We ran PBEsol on ordered Mg0.75Zn0.25O in Pm-3m and found that its theoretical smallest direct gap is 3.106 eV.

We ran PBEsol on AlBiFe2O6 in R3 (-1.5% strain applied along the [0001] axis) and found that its theoretical smallest direct gap is 0.466 eV.

We ran LDA (VWN) on ReFePtNi in Pmmm (remark: not the ground state) and found that its magnetic moment is 0.46 μB/atom.

We ran GFN1-xTB (tight binding) on ordered Si2.5Ge0.5N4 in Pm (+1.5% uniaxial deformation along [100], cell otherwise fixed) and found that its hole effective mass (harmonic mean over directions) is 1.699 m_e.